DFT results

rutile MnF2 [P42/mnm] / r2SCAN+D3 (remark: D3 may have made this false; the highest of several in any direction; with HSE06's ε∞) / LO phonon at Γ 513 cm⁻¹
wurtzite beryllium oxide [P6_3mc] / PBE0 (remark: the highest of several in any direction) / LO phonon at Γ 1120 cm⁻¹ [measured: zone-centre LO phonon 1085 cm⁻¹ (wurtzite, single crystal, A1)]
bismuthinite (bismuth sulfide) / r2SCANh (remark: the highest of several in any direction) / LO phonon at Γ 314 cm⁻¹
monoclinic gallium(III) sulfide / revPBE (remark: the highest of several in any direction) / LO phonon at Γ 405 cm⁻¹ [measured: Ga2S3 (γ, F-43m): zone-centre LO phonon 10.8 THz (298 K, infrared reflectivity)]
ZnAl2O4 spinel [Fd-3m] / r2SCAN0 (remark: the highest of several) / LO phonon at Γ 862 cm⁻¹
cadmium oxide (CdO) [Fm-3m] / vdW-DF3-opt2 (remark: the same as its TO mode, since it is a metal in this method) / LO phonon at Γ 253 cm⁻¹ [measured: zone-centre LO phonon 527 cm⁻¹ (cubic)]
cubic niobium carbide / HSEsol (remark: the same as its TO mode, since it is a metal in this method) / LO phonon at Γ 562 cm⁻¹
α-molybdenum trioxide [Pnma] / revPBE+D3 (remark: D3 may have made this false; the highest of several in any direction) / LO phonon at Γ 1033 cm⁻¹
rock-salt TiN [Fm-3m] / BLYP (remark: the same as its TO mode, since it is a metal in this method) / LO phonon at Γ 469 cm⁻¹
zircon-type lutetium orthovanadate / hybrid DFT (HSE06) (remark: the highest of several in any direction) / LO phonon at Γ 995 cm⁻¹
delafossite CuLaO2 [R-3m] / revPBE+D3 (remark: the highest of several in any direction) / LO phonon at Γ 678 cm⁻¹
perovskite rubidium cobalt fluoride / PBE+U (remark: the highest of several) / LO phonon at Γ 427 cm⁻¹
kyawthuite (bismuth antimonate) / r2SCAN0 (remark: the highest of several in any direction) / LO phonon at Γ 808 cm⁻¹
pyrochlore lanthanum hafnate / B3LYP (remark: the highest of several) / LO phonon at Γ 641 cm⁻¹
spinel zinc manganite / RPBE (remark: the highest of several in any direction) / LO phonon at Γ 655 cm⁻¹
Cs2SnI6 [Fm-3m] / B3LYP (remark: the highest of several) / LO phonon at Γ 162 cm⁻¹